Calculated properties

Formula, System, Theory, Remark, Isotropic ²⁹Si hyperfine coupling a [MHz], Axial ²⁹Si hyperfine coupling b (A∥ = a + 2b) [MHz]
silicon-I, "niobium interstitial defect, charge +1, spin 1, about C3v symmetry, nucleus: Si with 4 Si at 2.35 to 2.44 Å and 1 Nb at 2.75 Å, 2.75 Å from the atom with the most spin, mean of 3 alike", HSE06, sensitive to the k-mesh; the isotropic part lacks core polarization, -4.31, -7.30